Calculated properties

amorphous HfO₂ surface with OH at an areal density of 6.7 nm⁻², surface Hf atom (bonded to 6 O, and to S of the adsorbate; 3.3 Å below the adsorbate-free surface's top heavy atom) beside intact adsorbed EtSH, surface coverage 0.84 nm⁻² by r²SCAN on r²SCAN+rVV10 geometries (remark: one small patch, and a learned potential made the glass) => ground-state partial charge on Hf from Bader analysis 2.60 e, Bader atomic charge q(Hf) in the core-hole final state, hole charge counted 2.72 e
(10-10) face of beta-Si₃N₄ bearing 4.5 NH₂ and 4.5 NH species per square nanometre, Hf atom (in Cl3Hf; bonded to 3 Cl, and to 2 N of the surface) of the adsorbed product of the step N-H* + HfCl4 → N-HfCl3* + HCl, surface coverage 0.76 nm⁻² by r²SCAN on r²SCAN+rVV10 geometries (remark: the product may have lower forms) => ground-state partial charge on Hf from Bader analysis 2.40 e